Simulation summary

silanol-terminated SiO2 (α-cristobalite, (101) face) with 4.9 single ≡Si–OH sites per nm², S atom (in C2H6OSSb; bonded to H and Sb) of the adsorbed product of the step O-Sb(OEt)2* + H2S → O-Sb(OEt)(SH)* + EtOH (earlier: Sb(OEt)3 binds at O-H and loses OEt as EtOH), θ = 0.61 nm⁻² by r2SCAN ΔSCF on r2SCAN+rVV10 geometries (remark: not checked against measurements; the product may have lower forms) => initial-state part of the S 2p3/2 shift (relative to S bonded to 2 H in gaseous H2S) 0.05 eV